First-principles data

| Formula | Method | Remark | Energy change on replacing one aluminum atom with boron drawn from gaseous BH$_3$ less 3/2 H$_2$, the removed atom going to solid aluminum [eV] |
|---|---|---|---|
| B in place of one Al atom 4.0 Å below the Al-terminated Al3Ta(110) surface | rev-vdW-DF2 | this method missed its lab check on pure metals | 0.31 |